crystal; symmetry; functional; result
W4MoCr; P4/mmm; DFT-r2SCAN; "unscreened plasma energy of free electrons 6.65 eV; least unscreened plasma energy over polarisations 6.57 eV; lowest plasmon 15.92 eV; sunlight absorbed by an opaque piece 37 %; daylight through a 10 nm film 16 %; width of hyperbolic range 0.00 eV"
cubic PdCs₂At₆; Fm-3m, no. 225; r2SCAN+rVV10; states at Fermi level with spin-orbit coupling 0.40 per eV per atom